First-principles data

Task: estimate the DFT (r2SCAN) result for orthorhombic GaNi₁₂B₅ (space group No. 71).
Answer: cell volume per atom 9.2 Å3/atom